DFT results

When a Ga atom (with a share of the trapped electrons; neighbours O at 1.88, 1.92 and 1.95 Å; nearest metal Zn at 2.44 Å; 4.25 Å from the defect) at an O vacancy holding one H (charge -1; as H on metal; the missing O was bonded to 2 In and 1 Zn; nearest metals In at 2.0 Å, In at 2.1 Å, Zn at 2.7 Å, Zn at 3.5 Å and In at 3.6 Å) in low-density amorphous InGaZnO₄ (5.53 g/cm³) is calculated with r2SCAN meta-GGA (remark: such values missed their lab check; a learned potential made the glass; it may ionize in a larger cell; metals trap two of the electrons, and in HSE06 such forms are almost never as stable as charge +1), the C_Q (e²qQ/h) of ⁷¹Ga is -25.4 MHz and the EFG asymmetry parameter η is 0.66.